DFT results

bare TiN(100) versus amorphous Si3N4 with 4.3 NH2 and 4.3 NH per nm², initial uptake of bis(ethylcyclopentadienyl)ruthenium after the inhibitor chlorotrimethylsilane (100 Pa; a full layer wherever it stays), precursor at 10 Pa
functional: transition-state theory on r2SCAN+rVV10 (no better than guessing on published processes)
remark: this method missed its lab check on sticking probabilities; first steps on ideal surfaces, not a film's selectivity; one patch of a glass that a learned potential made; the limits are for a further step that takes 1 s or no time; the slab has a lower form; this approach missed its lab check on selectivity
lower limit of the base-10 logarithm of the rate of uptake on TiN(100) relative to that on Si$_{3}$N$_{4}$ at 250 °C: 13.5
lower limit of the base-10 logarithm of the rate of uptake on TiN(100) relative to that on Si$_{3}$N$_{4}$ at 350 °C: 11.4
upper-bound log10 uptake-rate ratio TiN(100)/Si$_{3}$N$_{4}$ at 250 °C: 17.7
upper-bound log10 uptake-rate ratio TiN(100)/Si$_{3}$N$_{4}$ at 350 °C: 15.0